Simulation summary

crystal; symmetry; system; measured; functional; remark; result
(100) La₃PtTe₂ surface; I4/mmm, No. 139; 4.5 Å thick; -; GGA-PBEsol; -; γ_surf 0.83 J m⁻²
(110) CaYPt₂ surface; Fm3̄m, No. 225; 12.1 Å thick; -; r2SCAN+SOC; doubtful; N(E) within ~0.2 eV of EF 0.498 states/eV per atom
Zr₂Al₂Si₂C₅; R3̄m, No. 166; B(C) defect (4-fold site), substitution level 1/15; -; MACE-MPA-0 (machine-learned potential); -; substitution energy E_sub 1.63 eV
ZrB12; Fm-3m; (001) surface, 3.7 Å film; -; optB88-vdW; -; N(E) within ~0.2 eV of EF 0.505 states/eV per atom
NaNdO₂; I4₁/amd, No. 141; -; -; GGA-PBEsol; -; volume per atom 14.7 Å3/atom
CuAu-ordered CuInS2; P-4m2; Ge substituting for In, 1 in 8; undoped CuInS2 (chalcopyrite): band gap 1.5 eV (direct, rounded value); HSE; doubtful: the moment doesn't fit the electron count, so bands are partly filled on this k-mesh; "calculated largest energy gap near the Fermi level 0.380 eV; calculated highest occupied to lowest unoccupied eigenvalue gap 0.000 eV; net magnetic moment of the simulation cell (spin only) 0.750 μ_B; largest on-site spin moment 0.121 μ_B"
Cd3Hg2S2Se3; R3m; -; -; vdW-DF3-opt1; doubtful: it includes the strain energy of another functional's geometry; ΔEf -0.42 eV/atom
Ta₈V₃Mo; I4mm, No. 107; -; -; optB88-vdW; -; N(E) within ~0.4 eV of EF 1.376 states/eV per atom
Pd₆NiAg; P4/mmm, No. 123; neutral Ag(Pd) defect (next to 4 Ag and 8 Pd), 32-atom simulation cell; -; HISS; doubtful: the cells may be in different spin or electronic states, so their differences needn't come from the stated change; "N(E) within ~0.4 eV of EF 0.379 states/eV per atom; near-EF spin polarization -47.99 %; net magnetic moment of the simulation cell (spin only) 12.49 μ_B; largest on-site spin moment 1.632 μ_B"
(001) CsAlSe₂ surface; C2/c, No. 15; 11.1 Å thick; -; HSE; -; electron affinity (EA) 2.23 eV
YPt₂Sn; P6₃/mmc, No. 194; -; -; SevenNet-l3i5 (machine-learned potential); -; ΔEf -1.01 eV/atom
(110) LuAg₄ surface; I4/m, No. 87; 9.4 Å thick; -; HSE; doubtful: it includes the strain energy of another functional's geometry; γ_surf 1.14 J m⁻²
(010) SnTaNbO₆ surface; Cm, No. 8; 5.8 Å thick; -; GGA-PBEsol; -; ionization potential (IP) 6.80 eV
cotunnite HfO₂; Pnma, No. 62; P(O) defect (3-fold site), substitution level 1/16; -; GGA-PBEsol; -; "net magnetic moment of the simulation cell (spin only) 1 μ_B; largest on-site spin moment 0.388 μ_B"
Sr₄RuO₆; R3̄c, No. 167; -; -; r²SCAN; -; "crystal density 5.557 g/cc; average nearest-neighbor distance 2.231 Å; unit-cell edge length a 9.806 Å; c lattice constant 11.79 Å; mean interatomic distance between ruthenium and its 6 nearest neighbouring atoms 2.047 Å"
Pb₃Zn₂S₂Te₃; Cm, No. 8; -; -; PET-OMat-S (machine-learned potential); -; min. optical phonon freq. at Γ (imag. as negative) 25.52 cm⁻¹
(112̄0) Fe₂Co₂Ni surface; R3m, No. 160; 3.7 Å thick; -; HSE; -; magnetic moment per atom 2.20 μ_B/atom
Ti₅InGa₂; I4/mcm, No. 140; neutral Vac(Ga) defect, 32-atom simulation cell; -; mTASK; -; N(E) within ~0.4 eV of EF 0.913 states/eV per atom
AuCuSeS₃; P2₁/m, No. 11; -; -; HISS; -; "calculated largest energy gap near the Fermi level 1.570 eV; calculated highest occupied to lowest unoccupied eigenvalue gap 1.570 eV"
(112̄0) NbInS₂ surface; P6̄m2, No. 187; 9.8 Å thick; -; HSE; -; calculated bandgap 0.00 eV
CaLaAgSi₃; Fmmm, No. 69; Ge(Si) defect (site 1 of 2), substitution level 1/12; -; r2SCAN+SOC; -; N(E) within ~0.4 eV of EF 0.348 states/eV per atom
Nb4RhPt3; P4/mmm; (110) surface, 3.9 Å film; -; r²SCAN; -; "average nearest-neighbor distance 2.660 Å; slab thickness between the outermost nuclei 1.856 Å; shortest nearest-neighbor distance 2.642 Å"
(010) BaMnF₄ surface; Cmc2₁, No. 36; 15.1 Å thick; -; HSE; not the ground state; ionization potential (IP) 5.67 eV
Ta₂W₃MoN₆; P3m1, No. 156; neutral Vac(N) defect (next to 3 Mo and 1 W), 48-atom cell, μi = μi(pure element); -; WC; doubtful: it includes the strain energy of another functional's geometry; defect formation energy 1.88 eV
(001) K2NiF4-type K₂CoF₄ surface; -; 6.5 Å thick; -; r²SCAN; -; magnetic moment per atom 0.43 μ_B/atom
Mg₅SSe₄; I4̄, No. 82; -; -; GGA-PBEsol; -; ΔEf -1.25 eV/atom
MnGeSe₄; P2/m, No. 10; two-dimensional crystal, 1L nanosheet; -; r²SCAN; doubtful; electron work function 5.70 eV
WRh2Co; Ama2; -; -; GGA-PBEsol; -; volume per atom 13.1 Å3/atom
BaGd2CoO5; Immm; Mn substituting for Co, 1 in 4; -; r²SCAN; -; substitution energy E_sub -1.28 eV
Y2ScIrGa3SnGe; Pm; -; -; r²SCAN; -; volume per atom 19.9 Å3/atom
In₂Al₃GaP₆; Cm, No. 8; -; -; PET-OMAD-S (machine-learned potential); -; bulk modulus B 68 GPa
Hf₂TiMo₉; Immm, No. 71; -; -; HSE; -; calculated bandgap 0.00 eV